alpha-quartz SiO2, Sn_Si–S_O center, charge +1, spin 1/2, about C1 symmetry, nucleus: Si with 3 O at 1.58 to 1.59 Å and 1 S at 2.17 Å, 2.17 Å from the atom with the most spin / PBEsol on HSE06 geometries / spin-up minus spin-down electron count in the atom's Voronoi cell: 0.000 electrons
H-terminated AlN(000-1), reaction Mg(C5H5)2(g) + H* → MgC5H5* + C5H6(g) (exchange with a surface group; the molecule's C atom bonds to the surface group's H atom, and the rest of the molecule stays on the surface) at a surface N atom, 0.75 ML H coverage, 1.00 nm² surface cell / transition-state theory on ωB97M-V//r2SCAN+rVV10 (remark: not checked against measurements; crowded by its periodic images) / base-10 logarithm of the rate constant (s⁻¹) at 1100 °C, with the adsorbed state as the initial state: 8.1 / base-10 logarithm of the rate constant (s⁻¹) at 1350 °C, with the adsorbed state as the initial state: 8.9 / base-10 logarithm of the rate constant (s⁻¹) at 1600 °C, with the adsorbed state as the initial state: 9.6
C1 Ta1 (Fm-3m), shear plane (001), shear direction [110], remaining stresses zero / r²SCAN (remark: past the first instability in r2SCAN) / true shear stress at a shear strain of 21%: 34.9 GPa / true shear stress at a shear strain of 24.5%: 37.0 GPa / true shear stress at a shear strain of 25.7%: 37.1 GPa / true shear stress at a shear strain of 28%: 36.6 GPa / true shear stress at a shear strain of 31.5%: 33.7 GPa
In-Ga-Zn oxide (amorphous, 3:2:1 metal atomic ratio), In atom (neighbours O at 2.10, 2.12, 2.14, 2.15 and 2.18 Å; nearest metal Zn at 3.10 Å; 4.58 Å from the defect) at an O vacancy with one H 3.3 Å away (charge 0; as H on metal; the missing O was bonded to 1 Ga and 3 Zn; the metals nearest to the vacant site are Ga at 1.7 Å, In at 1.9 Å, Zn at 2.2 Å, Ga at 3.3 Å and In at 3.8 Å) / HSE06 on r2SCAN geometries (remark: not checked against measurements; a learned potential made the glass; this method's Ga and In couplings were 30 to 70% too small in two measured radicals; the isotropic part lacks core polarization; this form is never the stable one in HSE06) / isotropic part of the ¹¹⁵In hyperfine tensor: 76.1 MHz / ¹¹⁵In hyperfine interaction along the principal axis of weakest coupling: 73.3 MHz / ¹¹⁵In hyperfine interaction along the principal axis of second-strongest coupling: 73.5 MHz / ¹¹⁵In hyperfine interaction along the principal axis of strongest coupling: 81.6 MHz
V_Ge near the interface of SiO2 on strain-relaxed Si0.25Ge0.75(001), distance into Si0.25Ge0.75 from interface 2: 4.7 Å, first coordination shell of 3 Ge and 1 Si / r²SCAN (remark: one site in one model; one charge is only metastable; includes a wider rearrangement of the stack; not converged with the cell's size; the same calculation in HSE06 missed its lab check) / thermodynamic charge transition level ε(0/-1) referenced to the Si0.25Ge0.75 valence band maximum: -0.01 eV / thermodynamic charge transition level ε(-3/-4) referenced to the Si0.25Ge0.75 valence band maximum: 0.91 eV
baddeleyite (ZrO2), Ir_Zr, μ_tot(q = +1) = 2 μB, μ_tot(q = 0) = 1 μB / DD-r2SCAN (remark: the spin is unsure; the host also self-traps holes; such values missed their lab check) / photoluminescence linewidth at 0 K for recombination of a valence-band hole with the defect in charge state 0: 0.50 eV
a-SiOCN containing 11 at.% H (Si40O40N18C10H14 cell), reaction Si-O + CH3OH → Si-OCH3 + H-O of one molecule with one Si-O bond, 3-bond average, typical sites / rev-vdW-DF2 on r2SCAN+rVV10 geometries (remark: the same calculation in r2SCAN+rVV10 missed its lab check on reaction energies; the glass is a bond-switching model; at some sites the attacked bond doesn't fully break) / reaction energy ΔE referenced to the isolated molecule and the bare glass, negative if favorable: 1.51 eV
amorphous In-Ga mixed oxide with a molar In-to-Ga ratio of 1:1, In atom (with a share of the trapped electrons; neighbours O at 2.14, 2.22, 2.23, 2.25 and 2.42 Å; nearest metal Ga at 2.64 Å; 2.36 Å from the defect) at an O vacancy holding one H (charge -1; as H on metal; the missing O was bonded to 3 In and 1 Ga; nearest metals Ga at 1.5 Å, In at 2.4 Å, In at 2.4 Å, In at 2.5 Å and Ga at 3.6 Å) / LAK on r2SCAN geometries (remark: such values missed their lab check, which had only other elements; a learned potential made the glass; it may ionize in a larger cell; metals trap two of the electrons, and in HSE06 such forms are almost never as stable as charge +1; the sign means little, as η is near 1) / ¹¹⁵In quadrupole coupling C_Q (eQV_zz/h): -367 MHz / quadrupolar asymmetry: 0.91
GaN, layered hexagonal, buckling suppressed by constraint, cation-site dopants Li (16.7%) and Ta (16.7%), cell and ions relaxed to zero stress, single Ga32Li8Ta8N48 SQS cell / r²SCAN (remark: not checked against measurements) / cell parameter a: 3.387 Å / unit-cell parameter c: 4.596 Å
amorphous In-Zn mixed oxide with a molar In-to-Zn ratio of 1:1, Zn atom (bonded to 4 O; 2.85 Å from the defect) at interstitial H (charge -1; as a hydroxyl; nearest metals In at 2.2 Å, Zn at 2.3 Å, Zn at 2.3 Å, Zn at 2.5 Å and Zn at 2.8 Å) / r²SCAN (remark: such values missed their lab check; a learned potential made the glass; it may ionize in a larger cell; metals trap two of the electrons, and in HSE06 such forms are almost never as stable as charge +1) / ⁶⁷Zn quadrupolar coupling constant C_Q: 21.2 MHz / quadrupolar asymmetry: 0.16
tetragonal SrTiO3 (I4/mcm), Al on Ti's site next to interstitial H, charge +1, spin 1/2, about C1 symmetry / PBEsol on HSE06 geometries (remark: some of the distortion may be the host's own) / summed spin population Σρ(Al): -0.01 electrons / summed spin population Σρ(H): 0.00 electrons / summed spin population Σρ(O): 1.05 electrons / summed spin population Σρ(Sr): -0.01 electrons / summed spin population Σρ(Ti): -0.03 electrons
SiH2Cl2(ads) → SiHCl2(ads) + H(ads) on Si-terminated Mo3Si(110), N(CH3)2-precovered at 3.7 nm⁻², slab area 1.35 × 10⁻¹⁴ cm² per cell / r2SCAN+rVV10//rev-vdW-DF2 (remark: the same calculation in rev-vdW-DF2 missed its lab check on clean surfaces' barriers; the layer rearranges into a higher form than its reference, and a lower one may exist; the search may have missed a lower arrangement of the layer) / activation energy from the adsorbed reactant: 0.32 eV / ETS − E(separately adsorbed products): 0.09 eV / ETS − E(gas-phase reactant): -1.12 eV / change in transition-state energy from the clean surface, with both energies relative to the gas: 0.36 eV
GaN, layered hexagonal, buckling suppressed by constraint, cation-site dopants Mg (4.17%) and Ge (4.17%), cell and ions relaxed to zero stress, single Ga44Mg2Ge2N48 SQS cell / r²SCAN (remark: not checked against measurements) / cell parameter a: 3.310 Å / unit-cell parameter c: 4.717 Å
N diffusion along the coincidence interface of Ru(0001) with N-terminated WC-type TaN(0001), 16:13 coincidence cell, rotation angle 13.9°, TaN strained by 2.2% and 2.2% / PBEsol (remark: the same calculation in r2SCAN missed its lab check; an idealized interface; some host atoms leave their sites in the lowest form) / activation energy Q for diffusion parallel to [2-1-10], incl. any defect formation: 1.39 eV / activation energy Q for diffusion parallel to [01-10], incl. any defect formation: 1.39 eV / activation energy difference relative to bulk diffusion, along the easiest direction: 0.32 eV / segregation-corrected activation energy difference, Qgb + E_seg − Q_bulk (easiest direction): -0.26 eV
aqueous conversion of [Ce(C6H5O7)(OH)(H2O)4]⁻ (distorted dodecahedral, doublet, ligand bound by 1 alcohol OH and 2 carboxyl O, protonated at coordinated alcohol O) to [Ce(C6H5O7)(OH)(H2O)2]⁻ (octahedral, doublet, ligand bound by 1 alcohol OH and 2 carboxyl O, protonated at coordinated alcohol O), balanced by liquid water; ligand, in any protonation state: citrate / ωB97M-V/SMD//B3LYP-D4 with no outer waters (remark: not checked against measurements) / standard Gibbs free energy change at 25 °C: -0.4 kJ mol⁻¹
gaseous CaI, name: calcium monoiodide / binary-encounter-Bethe (BEB) theory on G0W0 levels//ωB97X-D3(BJ) (remark: not checked against measurements) / incident electron energy at maximum ionization cross section: 40 eV